| crystal | symmetry | method | log moment slope with log volume | hydrostatic bulk modulus [GPa] |
|---|---|---|---|---|
| ZrCo4Pt | F-43m | r2SCAN | 0.86 | 198 |
| CrSn(PO4)2 | P21/m | r2SCAN+U | 0.06 | 41.7 |
| Sc2Zn3Al | P63/mmc | r2SCAN | 1.74 | 92.3 |
| CuTa2O6 | P42/mnm | r2SCAN | 0.06 | 201 |
| YFeC | P42/mmc | r2SCAN | 0.95 | 116 |
| Ca3Fe2Cu2As4 | P2/c | r2SCAN | 0.34 | 69.7 |
| Ag2CuF5 | Pbam | r2SCAN | 0.03 | 71.0 |
| Ti2PtAu | P4/mmm | r2SCAN | 0.89 | 175 |
| MgZr2Co3 | P4/mmm | r2SCAN | 1.12 | 104 |
| Ba2Ti2Fe2As4O | I4/mmm | r2SCAN | 0.74 | 68.9 |
| La4AgZn | P4/mmm | r2SCAN | 0.94 | 36.0 |
| Ti5In4Al | P4/mmm | r2SCAN | 2.63 | 99.8 |
| Gd2Pt3InGa4 | Cmc21 | r2SCAN | 0.07 | 117 |
| La3Co7C2 | R-3m | r2SCAN | 8.21 | 122 |
| Ba2CoRhGa6 | R-3m | r2SCAN | 4.91 | 73.6 |
| Y5ScIn3 | P-62m | r2SCAN | -0.08 | 57.5 |
| Ba5Ga2Sb | I4/mcm | r2SCAN | 0.58 | 23.0 |
| CoCu2 | Cmcm | r2SCAN | 0.48 | 168 |
| Cu2ScF8 | C2/m | r2SCAN | 0.03 | 75.6 |
| Ti2Pt2GaAl | P-6m2 | r2SCAN | 3.14 | 164 |
| ZnFeO(PO4) | Cc | r2SCAN+U | 0.09 | 120 |
| YFeBC | P4/nmm | r2SCAN | 1.17 | 133 |
| HfCoRhCu | Pmmm | r2SCAN | 1.92 | 185 |
| ordered V3Ge0.5Si0.5 | Pm-3 | r2SCAN | 0.49 | 201 |
| ScFe6Si6 | P6/mmm | r2SCAN | 1.37 | 154 |
| YCoNi | Imma | r2SCAN | 1.91 | 111 |
| La4GaC | Cmc21 | r2SCAN | 4.98 | 37.8 |
| Ti2VRh | P4/mmm | r2SCAN | 2.96 | 157 |
| Y2Nb2GeSi | P4mm | r2SCAN | -0.17 | 106 |
| La3ZnSi | P-1 | r2SCAN | 6.00 | 32.3 |
| Pd2RuO6 | P42/mnm | r2SCAN | -0.10 | 227 |
| TiNb4 | Fmmm | r2SCAN | 4.21 | 155 |